Calculated properties

reactant complex of the gas-phase reaction Hf(N(CH3)2)3Cp + cyclo[NHSiH2NHSiH2] → Hf(cyclo[NSiH2NHSiH2])(N(CH3)2)2Cp + HN(CH3)2, singlet; second reactant: a molecular model of a silazane ring of two Si; surface modeled: silicon nitride
functional: ωB97X-D3(BJ)
N–Si bond length (additional bond between the reactants): 1.99 angstrom
MBO(N–Si) for the additional bond between reactants 1 and 2: 0.60
Hirshfeld group charge Q of the atoms originating from the first reactant: 0.17 e

gaseous Ni(MeCp)(OH)⁻, anion of: hydroxo(methylcyclopentadienyl)nickel
functional: ωB97M-V//ωB97X-D3(BJ)
spin multiplicity of the lowest electronic state: 2

amorphous In-Ga-Zn oxide (In:Ga:Zn = 4:1:1), O atom (bonded to 2 In and 2 Zn; 3.40 Å from the defect) at interstitial H (charge -1; as a hydroxyl; nearest metals Zn at 2.3 Å, Ga at 2.5 Å, In at 2.5 Å, Zn at 2.7 Å and Ga at 2.8 Å)
functional: r2SCAN meta-GGA
remark: such values missed their lab check; a learned potential made the glass; it may ionize in a larger cell; metals trap two of the electrons, and in HSE06 such forms are almost never as stable as charge +1
C_Q(¹⁷O): 1.35 MHz
quadrupolar asymmetry: 0.53

one Hf atom on free-standing monolayer 1H-MoS2 with two neighbouring S vacancies in the upper face
functional: r²SCAN+rVV10
remark: this method missed its lab check
binding strength at the deepest site, measured from the isolated atom (positive if bound): 7.10 eV
ΔETS for atom permeation, referenced to the gas-phase atom: -3.02 eV
E_f at the lowest-energy site (μ_Hf = bulk Hf): -0.41 eV
ETS for penetration vs. bulk Hf: 3.66 eV
energy of the most strongly bound site measured from the adatom state on the pristine sheet: -4.30 eV
ETS for penetration vs. adatom on the pristine sheet: -0.23 eV

Au_3 cluster on the clean α-Al2O3(0001) surface, adsorption only, no surface reaction
functional: r²SCAN+rVV10
remark: this method missed its lab check; the flat form isn't level
energy of the heaped or upright form less the flat-lying form: 0.34 eV

Na + Sb system (two neutral atoms in free space), interaction energy as a fraction of the bare internuclear repulsion, lowest state identified
functional: scalar-relativistic r²SCAN
remark: not checked against measurements
Coulomb screening factor for atoms 0.5 Å apart: 0.0669
Coulomb screening factor for atoms 0.6 Å apart: 0.0462
Coulomb screening factor for atoms 0.7 Å apart: 0.0333
Coulomb screening factor for atoms 0.8 Å apart: 0.0245
Coulomb screening factor for atoms 0.9 Å apart: 0.0174
Coulomb screening factor for atoms 1 Å apart: 0.0121

an adlayer of atomic I on Ni/Si-terminated NiSi(111), 1.16 nm² cell
functional: optB88-vdW//rev-vdW-DF2
remark: not checked against measurements
mean reaction energy per adsorbate for forming the adlayer from I2(g), at 6.0 nm⁻²: -1.32 eV
mean reaction energy per adsorbate for forming the adlayer from I2(g), at 6.9 nm⁻²: -1.20 eV
mean reaction energy per adsorbate for forming the adlayer from I2(g), at 7.8 nm⁻²: -1.09 eV

gas-phase reaction Ru(EtCp)Et(CO)2 + H2 → Ru(EtCp)H(CO)2 + C2H6
functional: transition-state theory on CCSD(T)//PBE0-D3(BJ)
remark: not checked against measurements; oxidative addition wasn't searched
log10 k_eff (s⁻¹) per molecule at 100 Pa co-reactant pressure and 200 °C: -18.3
log10 k_eff (s⁻¹) per molecule at 100 Pa co-reactant pressure and 300 °C: -14.4
log10 k_eff (s⁻¹) per molecule at 100 Pa co-reactant pressure and 400 °C: -11.6

bare Mo(110) vs. a-Ta2O5 (4.7 OH/nm²), initial uptake of MoCl5 after the inhibitor pyridine (100 Pa; a layer with a one-molecule gap in each cell wherever it stays), precursor partial pressure 10 Pa
functional: transition-state theory on rev-vdW-DF2//r²SCAN+rVV10 (no better than guessing on published processes)
remark: this method missed its lab check on sticking probabilities; first steps on ideal surfaces, not a film's selectivity; one patch of a glass that a learned potential made; the limits are for a further step that takes 1 s or no time; the slab has a lower form; this approach missed its lab check on selectivity; uptake on Mo(110) may be too high; uptake on Ta2O5 may be too high
lower limit of log10 of the uptake-rate ratio Mo(110)/Ta2O5 at 550 °C: -3.0
log10(uptake rate on Mo(110) / uptake rate on Ta2O5) at 550 °C, upper limit: 0.0

aluminium (Al) (Fm-3m), self-supporting film (orientation (110), thickness 0.71 nm), 5 monolayers, 300 K, transport along [1-10]
functional: r2SCAN meta-GGA
remark: not checked against measurements
ballistic conductance per width G/W at -0.2 eV relative to the Fermi level: 11.2 G₀/nm
ballistic conductance per width G/W at -0.1 eV relative to the Fermi level: 11.8 G₀/nm
ballistic conductance per width G/W at +0.1 eV relative to the Fermi level: 12.7 G₀/nm
ballistic conductance per width G/W at +0.2 eV relative to the Fermi level: 13.5 G₀/nm

reaction Al(CH3)2* + RhCl(CO)2* → Al(CH3)2Cl* + Rh(CO)2* on the Al/Rh-terminated RhAl(110) surface
functional: harmonic transition-state theory on rev-vdW-DF2
remark: this method missed its lab check on barriers
log10 of the forward rate coefficient in s⁻¹ per surface site at 200 °C, for unit coverages of the reactants: 11.5
log10 of the forward rate coefficient in s⁻¹ per surface site at 300 °C, for unit coverages of the reactants: 12.0
log10 of the forward rate coefficient in s⁻¹ per surface site at 400 °C, for unit coverages of the reactants: 12.4
common logarithm of the rate constant of the back reaction in s⁻¹ per site, at 300 °C and unit coverages: 5.2

the reaction CHOH* → COH* + H* on Rh(211)
functional: optB88-vdW//rev-vdW-DF2
remark: not checked against measurements
ΔrE for separately adsorbed species: -0.32 eV

amorphous SiOCN containing 11 atomic percent hydrogen (modeled as Si40O40N18C10H14), reaction Si-C + H2 → Si-H + H-C of one molecule with one Si-C bond, at one 1.98 Å bond picked for a low transition state, with the attacked Si bonded to 2 O, 1 N and 1 C, and the leaving C to 2 H and 2 Si at angles of 97°, 109° and 140° to the bond
functional: r²SCAN+rVV10
remark: the glass is a bond-switching model; other bonds change too
zero-point energy correction to the transition-state energy relative to the free gas and the empty glass: 0.12 eV

freestanding (112)-oriented tetragonal ZrO2 (P42/nmc) thin film with a thickness of 8 cation layers, both surfaces with 3 × (2 F in place of one O) per 37 Å² cell each, indexed to a 3.6 Å × 3.6 Å × 5.2 Å cell
functional: r²SCAN+rVV10
remark: not checked against measurements; it may have no barrier to the lower form; only metastable; the k-mesh can miss a band edge
E_vac − E_CBM(bulk) averaged over both faces: 5.25 eV

low quartz (silicon dioxide), yttrium atom occupying a silicon lattice site, spin state with total moment 2 μB for defect charge +1 and 1 μB for defect charge 0
functional: r2SCAN meta-GGA
remark: it has rearranged away from the named sites; the same atoms are lower as another defect; this method missed its lab check
(0/+) thermodynamic transition level above the valence band edge: 0.23 eV
(0/+) thermodynamic transition level below the conduction band edge: 6.38 eV

niobium monoarsenide (NbAs) (I41md), self-supporting film (orientation (112), thickness 0.45 nm), thickness: 4 atomic layers, surfaces: nonequivalent, top termination: Nb
functional: PBEsol on rescaled r²SCAN geometries
broadened density of states at the Fermi level (EF in the band gap): 0.0880 states/(eV atom)